First-principles data

amorphous SiO2 surface carrying 4.1 × 10¹⁴ OH/cm², band of the rock of CH3 bonded to N (mixed with the antisymmetric N-C stretch of CH3 bonded to N; the 4th highest in wavenumber of 4 such; 4 modes per cell) at the reacting site after the step O-H* + SiMe2(NMe2)2 → O-SiMe(NMe2)2* + CH4, simulation cell of 1.5 nm² by r2SCAN+rVV10 (remark: not checked against measurements; one small patch, and a learned potential made the glass; the product may have lower forms) -> absolute IR intensity A per cell (E-field perpendicular to the surface) 3.3 km/mol